Calculated properties

Task: estimate the r²SCAN+D3(BJ) result for HgBeZn2S2Se2 (P2) (remark: doubtful: it includes the strain energy of another functional's geometry).
Answer: ΔE_mix vs. Cmm2 HgZn3S2Se2 and Cmm2 HgBe3S2Se2 -1.032 meV atom⁻¹